Computed values

YAgO2 (P63/mmc)
functional: r2SCAN meta-GGA
mean electron mass: 0.65 m_e

NaHf2N3 (I4/mmm)
functional: r2SCAN meta-GGA
mean electron mass: 0.38 m_e

In3PS2 (P3m1)
functional: r2SCAN+rVV10
mean electron mass: 0.13 m_e

anatase-type SnO2 (I41/amd)
functional: r2SCAN meta-GGA
mean electron mass: 0.25 m_e
measured: SnO2 (P42/mnm): electron mass = 0.3 m_e (density-of-states)

Tl2PbMo2O8 (R-3m)
functional: r2SCAN meta-GGA
mean electron mass: 1.94 m_e

HgCdAsBr (Pmma)
functional: r2SCAN+D4
mean electron mass: 0.19 m_e

Tl2MgS2 (P-3m1)
functional: r2SCAN meta-GGA
mean electron mass: 0.42 m_e

CaSnP2 (I-42d)
functional: r2SCAN meta-GGA
mean electron mass: 0.88 m_e

Pa2SnO6 (P-31m)
functional: r2SCAN+rVV10
mean electron mass: 3.46 m_e

silver copper sulfide (Cmcm)
functional: r2SCAN+rVV10
mean electron mass: 0.50 m_e

diindium tritelluride (Cc)
functional: r2SCAN+rVV10
mean electron mass: 0.15 m_e
measured: In2Te3 (F-43m): electron mass = 0.7 m_e (300 K)

LiScPtSn (F-43m)
functional: r2SCAN+rVV10
mean electron mass: 1.45 m_e